SrAg2NiF6 in P21/c, (010) surface, ending in F over F and AgF, from the bulk band edges | r2SCAN+U | electron affinity 3.79 eV
ErSF in P4/nmm, (101) surface, ending in S over F, from the bulk band edges | HSE06 (remark: 4f levels left out) | electron affinity 4.78 eV
CuGaSeS in Cc, (11-1) surface, ending in Cu over S, from the bulk band edges | HSE06 | electron affinity 4.07 eV
Sb2 Te5(20-1) in No. 12, outermost layer Te, subsurface Te and Sb, from the bulk band edges | HSE06 | electron affinity 4.27 eV
alpha-CaF2(110), outermost layer a half layer of CaF2, subsurface CaF2, from the bulk band edges | r²SCAN | electron affinity -0.20 eV
β-PbO(100), outermost layer Pb, subsurface O, from the bulk band edges | HSE06 | electron affinity 2.31 eV
Fe1 La3 S7 Si1(11-20) in No. 173, outermost layer a half layer of Fe2Si2S2, subsurface 2 S, from the bulk band edges | HSE06 | electron affinity 3.59 eV
Sc7V9O24 in P1, (010) surface, ending in Sc over V2O5, from the bulk band edges | r2SCAN+U | electron affinity 2.65 eV
Cl1 O3 Pb1 V1(001) in No. 62, outermost layer O, subsurface PbO2, from the bulk band edges | r2SCAN+rVV10 | electron affinity 5.41 eV
As4 Ge1 Zn2(001) in No. 62, outermost layer 2 As, subsurface 2 Zn, from the bulk band edges | r²SCAN | electron affinity 4.27 eV
Rh1 Sb1 Th1(111) in No. 216, outermost layer Sb, subsurface Rh, from the bulk band edges | r2SCAN+rVV10 | electron affinity 4.48 eV
Ga2 Mn1 Se4(110) in No. 111, outermost layer a half layer of MnSe2, subsurface Se, from the bulk band edges | HSE06 | electron affinity 4.75 eV
AgCu2TaS4 in P-42m, (101) surface, ending in half a plane of AgCu over S, from the bulk band edges | HSE06 | electron affinity 3.27 eV
Cu1 Ga1 S1 Te1(11-1) in No. 9, outermost layer Cu, subsurface S, from the bulk band edges | HSE06 | electron affinity 4.03 eV
Al1 P1 S1 Se3(001) in No. 1, outermost layer a half layer of P, subsurface SeS, from the bulk band edges | HSE06 | electron affinity 4.28 eV
Ca5TeSe4 in I4/m, (310) surface, ending in Ca over Ca3TeSe4, from the bulk band edges | HSE06 | electron affinity 2.36 eV
Cd1 S4 Zn3(110) in No. 215, outermost layer S, subsurface 2 Zn, from the bulk band edges | HSE06 | electron affinity 3.86 eV
inverse spinel MgIn2O4(210) in No. 91, outermost layer a half layer of Mg2O4, subsurface MgIn3O4, from the bulk band edges | HSE06 | electron affinity 4.30 eV
Ag2 O8 P2 V1(010) in No. 14, outermost layer O, subsurface Ag, from the bulk band edges | HSE06 | electron affinity 3.61 eV
Al1 Cu2 Ga1 S2 Se2(11-1) in No. 5, outermost layer S, subsurface Al, from the bulk band edges | HSE06 | electron affinity 4.13 eV
Cd5 Se4 Te1(11-20) in No. 156, outermost layer Cd5 Se4 Te1, subsurface Cd5 Se4 Te1, from the bulk band edges | r2SCAN+rVV10 | electron affinity 4.88 eV
Ca1 F8 Li1 U1(112) in No. 82, outermost layer F, subsurface F and F, from the bulk band edges | r2SCAN+U | electron affinity 6.55 eV
Cl1 Dy1 Mo1 O4(100) in No. 12, outermost layer O, subsurface Cl and Mo, from the bulk band edges | r²SCAN (remark: 4f levels left out) | electron affinity 6.13 eV
AlMo4S8 in F-43m, (311) surface, ending in Mo (out of AlMo) over 2 S and Mo, from the bulk band edges | r²SCAN | electron affinity 3.83 eV
Al3 Ga1 N4(011) in No. 6, outermost layer Al2N2, subsurface GaAlN2, from the bulk band edges | HSE06 | electron affinity 1.71 eV
Ba1 Mn1 O6 Sr1 W1(100) in No. 216, outermost layer O, subsurface BaSr, from the bulk band edges | HSE06 | electron affinity 0.82 eV
alpha-NiMoO4(11-1) in No. 12, outermost layer 3 O, subsurface Mo, from the bulk band edges | HSE06 | electron affinity 4.59 eV
3R-AgScO2(01-12), outermost layer O, subsurface AgSc, from the bulk band edges | r²SCAN | electron affinity 3.04 eV
As3 Sb1 Si2 Zn2(001) in No. 5, outermost layer a half layer of Sb, subsurface Zn, from the bulk band edges | r²SCAN | electron affinity 3.64 eV
Ba1 Bi2 Se4(001) in No. 63, outermost layer Se, subsurface Bi, from the bulk band edges | r2SCAN+rVV10 | electron affinity 4.75 eV
Cd1 Hg3 S4(101) in No. 121, outermost layer a half layer of Hg, subsurface S, Hg, S and Cd, from the bulk band edges | r2SCAN+rVV10 | electron affinity 6.05 eV
As1 Rh1 V1(210) in No. 62, outermost layer As, subsurface V, from the bulk band edges | r²SCAN | electron affinity 4.36 eV